{"compound": "BaTaF7", "space_group": "Pa-3, #205", "system": "substitutional yttrium on the barium site, 4b position, fractional coordinates 0.5, 0.5, 0.5", "method": "r2SCAN with HSE06 band edges", "remark": "further charges may be stable", "emission FWHM at 300 K for hole capture in charge state 0 [eV]": 0.72}
{"compound": "Cu2HfTe3", "space_group": "C2/m", "system": "interstitial H, in the growth that favours it most", "method": "r2SCAN with HSE06 band edges", "E_form (E_F at midgap) [eV]": 1.62}
{"compound": "Ba4TeSe2S(110)", "space_group": "Imma, #74", "system": "top layer Ba4TeSe2S, then Ba4TeSe2S", "method": "r2SCAN+rVV10", "surface energy per unit area [J/m^2]": 0.40}
{"compound": "AgAuO2", "space_group": "P21/c", "system": "O vacancy", "method": "DD-RSH-CAM", "(0/-) charge transition level above the VBM [eV]": 1.53, "(0/-) charge transition level below the CBM [eV]": 0.76, "(-/2-) charge transition level above the VBM [eV]": 2.05, "(-/2-) charge transition level below the CBM [eV]": 0.25}
{"compound": "Sr2PtGa", "space_group": "R3m, #160", "method": "r2SCAN+rVV10", "exfoliation energy [meV/Å²]": 40.2, "E_exf [meV atom⁻¹]": 167, "monolayer density of states at the Fermi level [per eV per atom]": 1.00, "monolayer WF [eV]": 2.83, "monolayer thickness t (top to bottom atomic plane) [Å]": 3.85}
{"compound": "zinc-blende GeSi", "system": "substitutional boron on the germanium site, growth conditions giving the lowest defect formation energy", "method": "r2SCAN with HSE06 band edges", "defect formation energy of the 0 charge state for E_F at the valence band edge [eV]": 1.11, "defect formation energy of the -1 charge state for E_F at the valence band edge [eV]": 1.14}
{"compound": "ThOSe", "space_group": "P4/nmm, #129", "system": "substitutional samarium on the thorium site", "method": "HSE06 hybrid DFT", "remark": "4f levels left out", "(0/-) charge transition level above the VBM [eV]": 0.01, "(0/-) charge transition level below the CBM [eV]": 1.60}
{"compound": "tetragonal perovskite BaTiO3", "system": "neutral vacant barium site, Ba-rich conditions", "method": "r2SCAN meta-GGA", "formation energy before geometry optimization [eV]": 10.22}